Simulation summary

r2SCAN meta-GGA predicts that glassy Sn-Zn-In-Ga-O (cation ratio Sn:Zn:In:Ga = 57:24:11:8) (remark: a learned potential made the glass) has a static dielectric constant ε0 of 13.7.
r2SCAN meta-GGA predicts that glassy ITZO (In:Zn:Sn = 44:41:15) (remark: a learned potential made the glass) has a static dielectric constant ε0 of 14.3.
r2SCAN meta-GGA gives glassy germanium-arsenic-tellurium-selenium (14 at.% Ge, 17 at.% As, 12 at.% Te and 57 at.% Se) (remark: a learned potential made the glass) a static dielectric constant ε0 of 11.4.
r²SCAN+rVV10 gives glassy Hf31Zr3.1O61.3N4.6 (remark: a learned potential made the glass) a mass per unit volume of 9.253 g/cc, an elastic modulus (E) of 154 GPa, a mean cationic coordination number ⟨CN⟩ of 6.36, an average bond length of 2.115 Å and a ΔEf of -3.57 eV per atom.
r2SCAN meta-GGA gives glassy ITZO (In:Zn:Sn = 69:23:8) (remark: a learned potential made the glass) a static dielectric constant ε0 of 15.5.
r2SCAN meta-GGA predicts that glassy (Hf0.7Si0.3)O2 (remark: a learned potential made the glass) has a static dielectric constant ε0 of 13.7.
r²SCAN+rVV10 gives glassy La-Hf-Ta-O (cation ratio La:Hf:Ta = 50:28:22) (remark: a learned potential made the glass) a mass per unit volume of 7.522 g/cc, an elastic modulus (E) of 102 GPa, a mean cationic coordination number ⟨CN⟩ of 6.61, an average bond length of 2.295 Å and a ΔEf of -3.62 eV per atom.
r2SCAN meta-GGA predicts that glassy Si-P-Ti-B-O (cation ratio Si:P:Ti:B = 58:16:15:11) (remark: a learned potential made the glass) has a static dielectric constant ε0 of 4.86.